Simulation summary

| Compound | Space group | Functional | ΔEf [eV per atom] |
|---|---|---|---|
| PtNiSi | P63/mmc | SevenNet-l3i5 (machine-learned potential) | -0.54 |
| Ag2GeTe3 | Cc | MACE-MPA-0 (machine-learned potential) | -0.11 |